First-principles data

Task: estimate the HSE06-D3(BJ)//r2SCAN+rVV10 with a CCSD(T) cluster correction result for the reaction O-SiHCl2* + H2O2 → O-SiCl2(OH)* + H2O (oxidant's insertion; following O-H* + SiHCl3 → O-SiHCl2* + HCl; the grafted Si is bonded to one O of the surface) on α-cristobalite SiO2(101) with 4.9 single silanols per nm² (1.63 nm² cell) (remark: not checked against measurements).
Answer: adsorption energy before reaction (negative if bound) -0.68 eV, reaction energy (from the separated reactants to the separated products) -5.03 eV, reaction energy (from the separated reactants to the adsorbed products, before desorption) -5.15 eV and desorption energy of the gaseous product 0.12 eV

Task: estimate the HSE06 result for a regular Si atom (as a self-trapping site) near the interface of amorphous HfO2 on amorphous SiO2 (2.2 Å into the amorphous SiO2 from interface 1, at a site bonded to 4 O) (remark: one site in one model).
Answer: net spin moment (charge state -1) 1 μB and largest Hirshfeld spin of one atom, on Si (charge state -1) 0.59 μB

Task: estimate the r2SCAN with HSE06 band edges result for Li-site Au in LiNbO3-type TaLiO3 (remark: a further charge may be stable).
Answer: highest stable charge 4 e and lowest stable charge 0.00 e

Q: What does HSE06 give for Be on Si's site next to Ge on Si's site in 4H-SiC [P63mc] (4H polytype, charge -1, spin 1/2, on the hexagonal site of Si and the hexagonal site of Si, about C1 symmetry, nucleus: C with 4 Si at 1.89 to 1.90 Å, 2.96 Å from the atom with the most spin)?
A: The isotropic ¹³C hyperfine coupling a is 12.0 MHz, the axial ¹³C hyperfine coupling b (A∥ = a + 2b) is 7.61 MHz, the net spin on the atom (in its Voronoi cell) is 0.066 electrons, the net s spin on the atom (in its PAW sphere) is 0.003 electrons and the net p spin on the atom (in its PAW sphere) is 0.041 electrons.

Q: What does PBEsol on r2SCAN geometries give for magnesium impurity atoms dissolved in molybdenum phosphide (MoP) [P-6m2] (chemical-potential range limited by precipitation of the pure elements or by vacancies forming spontaneously, without other compounds as competing phases) (remark: not checked against measurements)?
A: The equilibrium activation energy of diffusion as an interstitial, from its most stable site (Mo-rich) is 5.18 eV and the equilibrium activation energy of diffusion as an interstitial, from its most stable site (P-rich) is 6.70 eV.

Task: estimate the r2SCAN+rVV10 on r2SCAN geometries result for the recoil ejection of O from the surface of p(2×1)-O/W(110) with O at 0.5 ML in 3-fold hollow sites (PKA: outermost O, 3 O-W bonds to the surface, polar angle 25° from the outward normal, random unblocked azimuth, 1.13 nm² cell, 0 K) (remark: the same calculation in r2SCAN missed its lab check on differences between elements' cohesive energies).
Answer: frozen-atom removal energy (to take neutral O far away with every atom frozen) 7.50 eV

Q: What does LAK on r2SCAN+rVV10 geometries give for 2H-MoSe2:Si (P63/mmc, [Si] = 6.7×10²⁰ cm⁻³, 2.08% of Se sites) (layered bulk, neutral dopants in a periodic supercell, undoped r2SCAN+rVV10 lattice parameters, without SOC) (remark: not checked against measurements)?
A: The shift on doping of the lowest level into which the conduction band edge splits is -0.046 eV, the spectral weight of the lowest level into which the conduction band edge splits is 36 %, the shift on doping of the second-lowest level into which the conduction band edge splits is 0.039 eV and the spectral weight of the second-lowest level into which the conduction band edge splits is 50 %.

Q: What does r2SCAN+rVV10 + harmonic transition-state theory on rescaled r2SCAN geometries and vibrations give for He_i diffusion in Ta [P4_2/mnm] (fast-diffusion direction, almost isotropic) (remark: not checked against measurements)?
A: The log10 of the diffusivity in m²/s (100 °C) is -12.8, the log10 of the diffusivity in m²/s (400 °C) is -9.9, the log10 of the diffusivity in m²/s (800 °C) is -8.6, the activation energy of diffusion (Arrhenius slope at 400 °C) is 0.49 eV and the log10 of the diffusion prefactor D0 in m²/s (400 °C) is -6.2.

Task: estimate the RPBE result for an O interstitial defect next to a substitutional B dopant in Ge (at the measured lattice, charge -1, C1 but nearly Cs symmetry, local vibrational mode: the 2nd highest of 5, shared by the defect's O and B).
Answer: harmonic wavenumber (64-site cell, one k-point) 547 cm-1

Task: estimate the r²SCAN result for a substitutional Be dopant in Al [Fm-3m].
Answer: magnetic moment of Be 0 μB, relaxation volume -6.8 Å³ and shortest Be-Al distance 2.77 Å

Q: What does transition-state theory on r2SCAN+rVV10 give for the reaction H(g) + F* → HF(g) (abstraction by a radical) at a surface C atom on otherwise H-terminated diamond (110) surface (H on an adjacent C, 1.07 nm² surface cell) (remark: this method missed its lab check on barriers)?
A: The log10 of the rate of crossing the barrier in s⁻¹ (from the gas at 1 Torr, per free site, 700 °C) is 2.7, the log10 of the rate of crossing the barrier in s⁻¹ (from the gas at 1 Torr, per free site, 900 °C) is 3.3 and the log10 of the rate of crossing the barrier in s⁻¹ (from the gas at 1 Torr, per free site, 1100 °C) is 3.7.

Q: What does r²SCAN give for a Ga atom (bonded to 4 O; 2.62 Å from the defect) at an O vacancy holding two H (charge 0; as two H on metals; the missing O was bonded to 3 Ga; nearest metals Ga at 1.9 Å, Ga at 2.0 Å, Ga at 2.1 Å, Ga at 3.7 Å and Ga at 3.9 Å) in amorphous InGaO_x (In/Ga = 1/5) (remark: such values missed their lab check; a learned potential made the glass)?
A: The quadrupole coupling C_Q of ⁷¹Ga is 23.2 MHz and the field-gradient asymmetry η is 0.45.

Task: estimate the LAK on r2SCAN geometries result for an O atom (bonded to 3 In at 2.07 to 2.25 Å) in a-In–Ga–Zn–O with cation ratio In:Ga:Zn = 4:1:1 (defect-free, melt-quenched sample 6) (remark: such values missed their lab check; a learned potential made the glass; the sign means little, as η is near 1).
Answer: quadrupole coupling C_Q of ¹⁷O 2.82 MHz

Task: estimate the r2SCAN+rVV10//rev-vdW-DF2 result for HfH(NH2)F(a) → Hf(NH2)F(a) + H(a) on HfN(100)-Hf/N (remark: this method puts whole depositions too far uphill).
Answer: reaction energy (each species adsorbed separately) 0.26 eV

Q: What does r2SCAN on HSE06 geometries give for O-site N next to Ti-site Mg in anatase TiO2 [I4_1/amd] (charge 0, spin 1/2, about Cs symmetry, nucleus: N with 1 O at 1.36 Å and 2 Ti at 1.95 to 2.02 Å, part of the defect and with the most spin) (remark: in a test radical the isotropic part was over 25% off the all-electron value)?
A: The isotropic ¹⁴N hyperfine coupling a is 44.8 MHz and the axial ¹⁴N hyperfine coupling b (A∥ = a + 2b) is 35.8 MHz.

Q: What does LDA give for perovskite SrZrO3 with 1 substitutional Y_Zr and 1 interstitial H in 8 formula units (most favorable arrangement found, cell and ions relaxed, space group P1, referred to pseudo-cubic axes a ≤ b ≤ c) (remark: the same calculation in r2SCAN+rVV10 missed its lab check; the cell is polar, so this may be a frozen ferroelectric's response)?
A: The soft-mode frequency along a is 219 cm-1, the soft-mode frequency along b is 217 cm-1, the soft-mode frequency along c is 68 cm-1, the soft-mode share of the ionic permittivity along a is 0.24, the soft-mode share of the ionic permittivity along b is 0.16 and the soft-mode share of the ionic permittivity along c is 0.10.